Simulation summary

Calculations on thermal ALD of HfSi on Si-terminated HfSi(210) (axes b < c < a) from HfCpCl3, then SiCl4, then H2 (doses: 10 Pa for 2 s then 100 Pa for 10 s then 100 Pa for 10 s, with 5 s purges) with a mean-field microkinetic model on optB88-vdW//rev-vdW-DF2 (worse than guessing on published processes) (remark: this model missed its lab check; the model has no sink for the precursor's carbon, so any that stays limits growth; some by-products' volatility is assumed; no growth of HfSi, with solid C favoured; that may be false, as this functional puts deposition too far uphill; not yet steady) yield a net growth per cycle (GPC) of Hf at 200 °C of 0.00 atoms/nm² and a net growth per cycle (GPC) of Si at 200 °C of 0.017 atoms/nm².
Calculations on thermal ALD of HfN on Hf/N-terminated HfN(100) from Hf(N(CH3)2)4, then H2, then NH3 (doses: 10 Pa for 2 s then 100 Pa for 10 s then 100 Pa for 10 s, with 5 s purges) with a mean-field microkinetic model on optB88-vdW//rev-vdW-DF2 (worse than guessing on published processes) (remark: this model missed its lab check; the model lacks some of a nitride's states, so a lack of growth may be false; growth from the precursor alone may be false; the model has no sink for the precursor's carbon, so any that stays limits growth; no growth of HfN; that may be false, as this functional puts deposition too far uphill) yield a net growth per cycle (GPC) of Hf at 100 °C of 0.00 atoms/nm² and a net growth per cycle (GPC) of N at 100 °C of 0.0084 atoms/nm².